r2SCAN run on rhombohedral MoV2TaS6 (R3), at p = 5 GPa finished: lattice parameter a = 5.678 Å, unit-cell edge length c = 17.21 Å, mass density = 5.923 g/cm^3, mean NN distance = 2.340 Å, average S-site bond length (4 nearest neighbors) = 2.385 Å
r2SCAN run on rhombohedral V2S3 (R-3c), at p = 2 GPa finished: lattice parameter a = 5.651 Å, unit-cell edge length c = 16.61 Å, mass density = 4.294 g/cm^3, mean NN distance = 2.319 Å, shortest V–neighbor distance in the first coordination shell = 2.319 Å, longest V bond length in the first coordination shell = 2.372 Å [expt.: V2S3 (phase not stated) at ambient pressure: density = 4.7 g/cm³ (specific gravity)]